At the transition-state theory on ωB97M-V//r2SCAN+rVV10 level, the etch step (*O)3Si(OH) + HF(g) + NH3(g) → (*O)3SiF + H2O(g) + NH3(g) (HF replacing OH, with NH3 as the proton's relay) on OH-terminated a-SiO2, 4.1 OH/nm² (at one SiO₄ unit with initial-state Si–O distances of 1.60, 1.63, 1.64 and 1.64 Å, lateral cell area 1.45 nm²) (remark: r2SCAN+rVV10 missed its lab check on barriers; a higher saddle may lie on the way; one patch of a glass that a learned potential made; one site of one small amorphous model; the products lie above the transition state; the surface is metastable, as it has a lower form) shows a log10 of the rate constant of crossing the barrier in s⁻¹ (from the adsorbed state, 25 °C) of -2.1, a log10 of the rate constant of crossing the barrier in s⁻¹ (from the adsorbed state, 250 °C) of 4.2 and a log10 of the rate constant of crossing the barrier in s⁻¹ (from the adsorbed state, 600 °C) of 7.6.